Simulation summary

DFT (r2SCAN) predicts that Y15CrO16(O2)8 in Cm (remark: the magnetic order is undecided) has a largest local moment of 2.47 Bohr magnetons, a net magnetization of 0.06 T and an energy of the lowest non-ferromagnetic order relative to the ferromagnetic state of 0.0 meV per magnetic atom.

DFT (r2SCAN) gives the (0 1 0) facet of Sr₃Zr₂O₇ in Fmm2, orthorhombic a surface energy σ of 0.91 J m-2.

DFT (r2SCAN) predicts that Cu₂HgSnTe₂Se₂ in C2, monoclinic has an enthalpy of formation of -0.26 eV atom⁻¹.

DFT (r2SCAN) predicts that La2Ru in Pnma has a mass density of 7.51 g/cm3, a formation energy with respect to competing phases of -31 meV atom⁻¹, a cohesive energy of 5.04 eV atom⁻¹ and a Fermi-level density of states of 0.61 per eV per atom.

DFT (PBEsol) gives the (10-11) surface of ThAl3 in P63/mmc a work function of 3.99 eV.

r2SCAN, against HSE06's band edges predicts that Sᵢ in Ca₂MgO₃ in P-3m1, trigonal has a position of the defect's donor level below E_CBM of 3.93 eV, an acceptor charge transition level referenced to the VBM of 4.12 eV and a depth ΔE of the deepest defect level from the closer of E_c and E_v of 1.80 eV.

r2SCAN+U predicts that the (01-1) surface of Ba8Ca7CdMo8F56 in P1 has a surface energy σ of 0.53 J m-2.

DFT (r2SCAN) gives Ba2ZnN2 in I4/mmm a minimum site-exchange energy of two unlike atoms of 3.07 eV.

G0W0@r2SCAN (with r2SCAN's spin-orbit coupling added) gives MgGeAs2 in I-42d a calculated minimum direct band gap (G0W0+SOC) of 1.63 eV and a calculated offset of the smallest direct gap above the band gap in G0W0 with SOC of 0.00 eV.

DFT (r2SCAN) predicts that interstitial Cu in ScAl3N4 in Cm (remark: with the framework broken) has a Cu binding energy (one added atom) of -5.16 eV.

DFT (r2SCAN) gives Cd₃ZnS₄ in Pmn2₁, orthorhombic a volume of 23.8 Å³/atom.

DFT (r2SCAN) predicts that the (0 0 1) facet of YNiCu in Cmcm, orthorhombic (no spin) has a surface energy σ of 1.40 J m-2.

DFT (r2SCAN) predicts that InAsTe₃ in P2₁/m, monoclinic has a mass density of 6.08 g/cm3, a formation energy with respect to competing phases of 39 meV atom⁻¹ and a cohesive energy of 2.60 eV atom⁻¹.

the study of adsorption in HSE06+D4 (starting from r2SCAN's structures) predicts that the (10-1) surface of Ca2AuSi2 in C2/m has an adsorption energy of hydrogen from HSE06 with the D4 dispersion correction of -0.57 eV, an E_ads of CO (HSE06+D4) of -1.34 eV and a hydrogen adsorption energy minus CO adsorption energy from HSE06 with the D4 dispersion correction of 0.78 eV.

DFT (r2SCAN) predicts that Rb₂SeCl₄ in P4/mmm, tetragonal has an enthalpy of formation of -1.46 eV atom⁻¹.

hybrid DFT (HSE06) predicts that Cd₃ZnSe₄ in P-43m, cubic has a calculated E_g (direct) of 1.65 eV and a calculated band gap including spin-orbit coupling of 1.52 eV.

DFT (r2SCAN) gives Nd₂GeO₅ in P2₁/c, monoclinic (remark: 4f moments left out) a net magnetic moment μ of 0.00 μB per atom.

DFT (r2SCAN) predicts that the (212) surface of La13Ga2 in P-1 has a surface energy σ of 0.76 J m-2.

r2SCAN+rVV10 predicts that Cu₂SnSeS₂ in Cc, monoclinic has an enthalpy of formation of -0.40 eV atom⁻¹.

r2SCAN+rVV10 gives the (0001) facet of HfTiInN in P-3m1, trigonal a surface energy σ of 2.13 J m-2.

revTPSS predicts that Sc2TaCo5B2 in P4/mbm has a volume of 11.4 Å³/atom.

DFT (r2SCAN) gives NiRh₂ in I4/mmm, tetragonal a volume of 12.9 Å³/atom.

DFT (r2SCAN) gives Ba₃Lu₄O₉ in R3, rhombohedral an enthalpy of formation of -3.49 eV atom⁻¹.

r2SCAN+rVV10 predicts that BaCr₂O₄ in P2₁/m, monoclinic has a calculated E_g (direct) of 2.04 eV.